DFT results

crystal	space group	system	method	remark	result
Al	Fm$\bar{3}$m	Ti_Al + B_i defect complex, cell with 108 lattice sites, defect–defect distance 2.18 Å, 4 bridging host atoms, B 5-fold coordinated to Al	RPBE on rescaled r2SCAN geometries	not checked against measurements; the interaction reaches far, so further shells and periodic images may matter	binding energy of the complex (positive if association is favoured) 0.284 eV
isolated slab of 10 cation layers cleaved from bulk rutile TiO$_2$ (P42/mnm) along the (001) plane	-	2×2 cell, 2 × (O → 2 Cl) on each face, 84 Å² cell	r2SCAN on r2SCAN+rVV10 geometries	not checked against measurements; these methods wrongly put other TiO2 phases below rutile	energy of formation from bulk rutile (P42/mnm), free HCl and free H$_2$O at 0 K 213.0 meV per cation